First-principles data

In2SbCl (Pmn2_1, orthorhombic) (under uniaxial strain of +2% in the [010] direction, other dimensions fixed) was studied in HSE06@PBE, where its theoretical electronic band gap equals 0.52 eV.
CoCu2Ni (P3m1) was studied in PET-OMat-S (machine-learned potential), where its C44 equals 50.83 GPa, its VRH Poisson's ratio equals 0.328, its longitudinal sound velocity vl (polycrystalline) equals 5.320 km/s, its aggregate shear-wave velocity VS equals 2.694 km/s and its Debye temperature ΘD from the average sound velocity equals 400.6 K.
Within DFT (PBEsol), Sn6Cu2Ag3Co (P-3m1, trigonal) (+2% uniaxial strain parallel to [11-20]) is found to have a mean density of states in a window of roughly ±0.4 eV centred on EF of 0.461 states/eV per atom, a ΔE vs. the undeformed cell of 1.182 meV atom⁻¹ and a σ (uniaxial, tension positive) of 1.085 GPa.
Na2Mg3P2S (P4/mmm, tetragonal) was studied in r2SCAN meta-GGA, where its formation energy equals -0.70 eV/atom.
Within DFT (PBEsol), Al3PAs2 (P3m1, trigonal) (at a pressure of 4 GPa) is found to have a theoretical electronic band gap of 1.16 eV.
MnTlO3 (P6_3cm, hexagonal) was studied in PBE+U, where its a-axis length equals 6.128 Å and its unit-cell parameter c equals 12.04 Å.
alpha-cesium lead tribromide was studied in r2SCAN meta-GGA (remark: doubtful: it includes the strain energy of another functional's geometry), where its formation energy equals -1.59 eV/atom.
Within DFT (PBEsol), Ag2TaNbO6 (R3) (-3% biaxial strain in the (0001) plane) is found to have an a-axis length of 5.314 Å, a unit-cell parameter c of 14.31 Å, a density ρ of 8.335 g cm⁻³, a ⟨dNN⟩ of 2.001 Å, a shortest Ag nearest-neighbour distance of 2.262 Å and a first-shell Ag bond distance (max.) of 2.266 Å.
Within CHGNet 0.3.0 (machine-learned potential), SrCaTi2O6 (I-42m) (-1% uniaxial strain along [110]) is found to have a mean atomic volume of 11.9 A^3/atom.
Within r2SCAN meta-GGA, MoW2Si6 (C222, orthorhombic) (biaxial ε∥ = -0.8%, (100) plane) is found to have an a-axis length of 4.600 Å, a cell length b of 7.877 Å, a unit-cell parameter c of 6.547 Å, a density ρ of 8.850 g cm⁻³, a ⟨dNN⟩ of 2.543 Å and a shortest Mo nearest-neighbour distance of 2.554 Å.
An atomically thin sheet of Sb2SeTe2 was studied in r2SCAN meta-GGA (remark: doubtful), where its VBM depth below vacuum equals 5.68 eV.
Within DFT (PBEsol), V2YLaO6 (P4/mmm, tetragonal) is found to have a mean density of states in a window of roughly ±0.2 eV centred on EF of 0.666 states/eV per atom, a spin polarization near the Fermi level of 47.40 % and a max. atomic spin moment ms of 0.966 Bohr magnetons.